Computed values

According to PBEsol, antiperovskite Ca$_3$SnO (Pm$\bar{3}$m, cubic) has a longitudinal speed of sound in a polycrystal of 5.708 km/s, a transverse speed of sound in a polycrystal of 3.583 km/s and an elastic Debye temperature of 420.2 K.